Computed values

Compound; Space group; Method; Orbital-resolved DOS at EF for Rh 4d (eV⁻¹ per Rh atom); Orbital-resolved DOS at EF for Pd 4d (eV⁻¹ per Pd atom); Orbital-resolved DOS at EF for Sn 5s (eV⁻¹ per Sn atom); Orbital-resolved DOS at EF for Sn 5p (eV⁻¹ per Sn atom)
PdRh₃Sn₄; Pm; r²SCAN; 0.39; 0.18; 0.051; 0.39